DFT results

[vdW-DF2] TiIrP (space group P-62m), (10-10) facet, film thickness 16.1 Å: work function = 4.37 eV
[PBEsol] Sc4RhNi2 (space group R-3m), (0001) facet, film thickness 14.4 Å: work function = 2.65 eV
[r2SCAN] MgZr2 (space group C2/m), (10-11) facet, film thickness 13.7 Å: density of states within about 0.2 eV of the Fermi level = 0.837 states/eV per atom
[PBEsol] CaY2Cu (space group P4/mmm), neutral copper vacancy, 32-atom supercell: density of states within about 0.4 eV of the Fermi level = 1.332 states/eV per atom
[r2SCAN] Sr4Pt2Au (space group R-3m): lattice constant a = 5.238 Å, lattice constant c = 25.78 Å, density = 7.625 g/cm³, mean distance to the nearest neighbour = 3.194 Å, shortest distance between two atoms = 3.181 Å
[r2SCAN] fluorite-type CoSi2 (space group Fm-3m), Re substituting for Si, 1 in 16: substitution energy = 0.67 eV
[rev-vdW-DF2] Hf3Zr2Ge3 (space group P63/mcm): density of states within about 0.4 eV of the Fermi level = 0.510 states/eV per atom
[r2SCAN+rVV10] TiCoGe2 (space group P4/nmm), (100) facet, film thickness 5.5 Å: surface energy = 2.16 J/m²
[MEAM (force field)] V2Pd5 (space group C2/c): bulk modulus = 212 GPa
[HSE06] In3Al5N6P2 (space group P3m1), substitutional zinc impurity at the aluminum site (site 2 of 5), substituted fraction x = 1/15: density of states within about 0.4 eV of the Fermi level = 0.055 states/eV per atom
[evGW0@PBEsol] Cd2Zn4STe5 (space group P1), neutral antisite sulfur on the tellurium sublattice (site 4 of 5), 24-atom supercell: computed widest gap near the Fermi level = 1.663 eV, computed gap between filled and empty levels = 1.663 eV
[HSE06] alpha′-Ag3In (space group Pm-3m), (111) surface, 9.6 Å film: computed band gap = 0.00 eV